First-principles data

Crystal  Space group  Method  Volume [Å³/atom]
HfZrSi2O8  I-4m2  r²SCAN  10.9